DFT results

When InP/CdTe₀.₁₂₅S₀.₈₇₅ on InP(110) is calculated with HSE06 with spin–orbit coupling, the valence band offset (InP relative to CdTe0.125S0.875) is 0.432 eV, the calculated band gap E_g of InP is 1.38 eV and the calculated band gap E_g of CdTe0.125S0.875 is 1.64 eV.

We ran a dielectric-dependent hybrid with spin–orbit coupling on NaTaO3/Sr0.5Ba0.5TiO3 on Sr0.5Ba0.5TiO3(001) and found that its valence band offset (NaTaO3 relative to Sr0.5Ba0.5TiO3) is -0.515 eV, its calculated band gap E_g of NaTaO₃ is 4.22 eV and its calculated band gap E_g of Sr0.5Ba0.5TiO3 is 3.29 eV.